Computed values

| Formula | Symmetry | System | Functional | Remark | Result |
|---|---|---|---|---|---|
| near-interface Si dangling bond with three C back-bonds at nitrided SiO$_{2}$ on polar-face 4H-SiC | - | 0.7 Å into the 4H-SiC from interface 1, the Si face, (0001), of 4H-SiC against nitrided SiO2, total charge 0, reaction: Si• + HCl → Si-Cl + H | LC-ωPBE | one path at one site in one model; not checked against measurements | energy of the initial state with respect to the neutral dangling bond plus free HCl 1.08 eV; ΔE$_{TS}$ vs. DB⁰ + HCl(g) 1.36 eV; energy of the reaction-path end point relative to the neutral dangling bond and HCl at infinite separation 0.44 eV; reaction energy ΔE$_{r}$ with non-interacting reactants and non-interacting products 0.24 eV |
| bare Rh(111) surface | - | surface Rh atom (bonded to 9 Rh, and to 2 C of the adsorbate; 0.2 Å above the adsorbate-free surface's top heavy atom) beside intact adsorbed Pt(MeCp)Me3, coverage 1.01 per nm² | r2SCAN on r2SCAN+rVV10 geometries | partly dissociated, with a bond stretched by over 18% | ground-state Bader charge of Rh 0.07 e; Bader charge on Rh in the core-hole state, including the charge of the hole -0.06 e |
| In-Ga-Zn oxide (amorphous, 1:4:1 metal atomic ratio) | - | O atom (bonded to 2 In and 1 Ga; 3.91 Å from the defect) at interstitial H (charge -1; as H on metal; nearest metals Zn at 1.8 Å, In at 1.9 Å, Ga at 2.9 Å, Zn at 2.9 Å and In at 3.1 Å) | LAK on r2SCAN geometries | such values missed their lab check; a learned potential made the glass; usually not the lowest form at this charge | electric quadrupole coupling constant C_Q of the O-17 nucleus 4.89 MHz |
| zincite (zinc(II) oxide) | - | defect pair of gallium on the zinc site and copper on the zinc site (GaZn–CuZn), charge +1, spin 1/2, about C1 symmetry, nucleus: Cu with 4 O at 1.91 to 2.20 Å, part of the defect and with the most spin | PBEsol on HSE06 geometries | transition-metal guests' couplings missed their lab check; much of the isotropic part may be the PAW potential's error; the orbital term is left out, and may be large | A$_{iso}$(⁶³Cu) -163 MHz |
| In-Ga-Zn oxide (amorphous, 2:1:2 metal atomic ratio) | - | O atom (bonded to 1 In, 2 Ga and 1 Zn; 3.71 Å from the defect) at interstitial H (charge +1; as a hydroxyl; nearest metals Ga at 2.5 Å, Ga at 2.5 Å, Zn at 2.6 Å, In at 2.7 Å and In at 2.7 Å) | DFT-r2SCAN | not checked against measurements; a learned potential made the glass; includes a lasting rearrangement of the glass; without the cell's charged background, about 0.2 eV higher per unit of positive charge; with the core hole its sign may differ | initial-state O 1s core-level binding energy shift relative to the O average in the defect-free film 0.48 eV; initial-state chemical shift of the O 1s XPS binding energy from the same atom's defect-free value -0.36 eV |
| 4H-carborundum | - | defect pair of the carbon self-interstitial and scandium on the silicon site ($\mathrm{C_{i}}$–$\mathrm{Sc_{Si}}$), 4H polytype, charge -2, spin 1/2, on the quasi-cubic site of Si, about Cs symmetry, nucleus: Si with 4 C at 1.86 to 1.89 Å, 4.41 Å from the atom with the most spin, mean of 2 alike | r2SCAN on HSE06 geometries | the isotropic part lacks core polarization | Si-29 contact hyperfine constant -13.8 MHz; A$_{dip}$(²⁹Si) (A∥ = A$_{iso}$ + 2A_dip) -1.60 MHz |
| amorphous ternary oxide containing indium and zinc in a mole ratio of 1 to 2 | - | O atom (neighbours Zn at 1.95 Å (which has 4 O), Zn at 1.99 Å (3 O), In at 2.11 Å (5 O), In at 2.34 Å (6 O); 2.7 Å from the defect) at an O vacancy holding two H (charge 0; as two H on metals; the missing O was bonded to 1 In and 3 Zn; nearest metals Zn at 1.9 Å, Zn at 2.0 Å, In at 2.1 Å, Zn at 2.7 Å and Zn at 2.9 Å) | r2SCAN ΔSCF | not checked against measurements; a learned potential made the glass | ΔE$_{B}$(O 1s) with respect to the pristine-film O average 0.61 eV |
| bare W(110) surface | - | Al atom (bonded to 3 C, and to 3 W of the surface) of intact adsorbed AlEt3, coverage 0.88 per nm² | PBEsol ΔSCF on r2SCAN+rVV10 geometries | its lab check passed, but had no case like this; its calibration, in a metal, may not carry over; at best metastable, as a reacted form is lower | Al 2p3/2 BE (vs. E$_{F}$, one-point calibration to experiment) 72.36 eV |
| gaseous SbCl3(SMe2) | - | name: trichloro(dimethyl sulfide)antimony | G0W0@ωB97X-D3(BJ)//ωB97X-D3(BJ) | not checked against measurements | IE of occupied level 2, numbered from the top with degenerate levels merged 10.5 eV; IE of occupied level 3, numbered from the top with degenerate levels merged 11.0 eV; IE of occupied level 4, numbered from the top with degenerate levels merged 11.5 eV; IE of occupied level 5, numbered from the top with degenerate levels merged 11.9 eV; IE of occupied level 6, numbered from the top with degenerate levels merged 12.9 eV; IE of occupied level 7, numbered from the top with degenerate levels merged 13.5 eV |
| adsorbed MoBr$_{4}$ on Mo(110) with preadsorbed Al at 14.3 atoms/nm² | - | 1.12 nm² cell | rev-vdW-DF2 | this method missed its lab check on clean surfaces; it may split as it lands; an adsorbed state may be short-lived; the clean surface was searched harder than the layer | adsorption energy relative to that on the clean surface (positive = destabilized) 2.61 eV |
| (100) germanium substrate, originally bare with buckled dimers in a p(2×2) pattern, that has taken up 12.5 × 10¹⁴ Br atoms cm⁻² | - | recoil ejection of GeBr2 from the surface, kick along the outward normal to the group GeBr2 as a whole, which has 2 Ge-Ge bonds to the surface and whose Ge lies 1.57 Å below the highest atom, 1.28 nm² cell at 0 K | r2SCAN+rVV10 on r2SCAN geometries | the same calculation in r2SCAN missed its lab check on differences between elements' cohesive energies | neutral GeBr$_{2}$ removal energy at frozen geometry 2.56 eV |
| fluorinated m-HfO$_{2}$(-111), F areal density 18.3 × 10¹⁴ cm⁻² | - | top Hf atom (originally bonded to 6 F; already out on the surface, 6.3 Å from its lattice site) carrying 4 NMe2 (the surface has 4 F fewer), in a rebuilt form of the surface, 1.31 nm² cell | r2SCAN+rVV10 | includes a rearrangement of the surface; the surface has many rebuilt forms, and lower ones may exist; the surface is metastable, as it has a lower form | Bader atomic charge of Hf 2.51 e; total net charge on the ligands (Bader) -2.08 e; outward shift of the Hf atom -0.30 Å; minimum Hf-surface bond length 2.23 Å; CN of Hf to the surface (remaining bonds, excluding ligands) 2 |
| titanium trialuminide (Al$_{3}$Ti) | I4/mmm, tetragonal | unsupported (112) film with a thickness of 2.28 nm, made, D022 structure, 10 atomic layers | PBEsol on rescaled r2SCAN geometries | this method missed its lab check on elements' work functions | work function 4.19 eV |
| amorphous GeSe2 | - | reaction Ge-Se + HBr → Ge-Br + H-Se of one molecule with one Ge-Se bond, at one 2.44 Å bond picked for a low product, with the attacked Ge bonded to 2 Se, and the leaving Se to 2 Ge at an angle of 94° to the bond | PBE0-D3(BJ) on r2SCAN+rVV10 geometries | barely checked against measurements; a learned potential made the glass; probably about 0.2 eV too low, to judge by coupled cluster on molecules; leaves out any barrier to the bond's final parting | reaction barrier measured from the free molecule and the empty glass 0.13 eV; E$_{TS}$ − E(lowest state of the molecule beside the bond) 0.39 eV |
| uncovered TiN(100) | - | band of the rock of CH3 bonded to Si (the 3rd highest in wavenumber of 3 such; one mode per cell) at the reacting site after the step SiMe3Cl → SiMe3* + Cl*, 1.2 nm² cell | r2SCAN+rVV10 | not checked against measurements; the product may have lower forms | surface-normal component of the infrared intensity per cell 0.0 km/mol |
| α-aluminium oxide | R-3c, rhombohedral | defect pair of zirconium on the aluminum site and zirconium on the aluminum site (ZrAl–ZrAl), in its lowest form at each charge | DFT-r2SCAN | the spin is unsure; not checked against measurements | (0/+) CTL above the VBM 4.79 eV; pressure coefficient of the (+1/0) transition level relative to the valence band maximum 6 meV/GPa; pressure coefficient of E$_{C}$ − ε(+1/0) 44 meV/GPa |